Computed values

Calculations on Sb substituting for Ge in PbGe (No. 216) (1-in-16 replacement) with PBE yield a density of states within about 0.4 eV of the Fermi level of 0.207 states/eV per atom.
Calculations on Lu substituting for Y in YRu₃AlSi (No. 187) (1-in-6 replacement) with r2SCAN yield a density of states within about 0.4 eV of the Fermi level of 0.852 states/eV per atom.
With LAK, we obtain for Fe substituting for Ni in CoNi₃Si₈ (No. 221) (1-in-12 replacement) (remark: doubtful) a density of states within about 0.4 eV of the Fermi level of 0.137 states/eV per atom.
With RPBE, we obtain for Zn substituting for Pd (site 1 of 3) in PdPtGe (Pm) (16.7% Zn) a density of states within about 0.4 eV of the Fermi level of 0.189 states/eV per atom.
With PBE, we obtain for Ta₄MoWC₂N₄ (No. 8) a density of states within about 0.4 eV of the Fermi level of 0.121 states/eV per atom and an energy of mixing from Ta2WCN2 and Ta2MoCN2 in the Amm2 structure of 0.249 meV/atom.
With PBE, we obtain for In substituting for Si in Si₄Ge₃C (No. 215) (1-in-16 replacement) a density of states within about 0.4 eV of the Fermi level of 0.177 states/eV per atom.
With PBE, we obtain for Ti₃CN₂ (No. 164) a density of states within about 0.4 eV of the Fermi level of 0.363 states/eV per atom.
Calculations on Bi substituting for S in NbMoSe₂S₂ (No. 187) (x_Bi = 25%) with PBE yield a density of states within about 0.4 eV of the Fermi level of 0.519 states/eV per atom.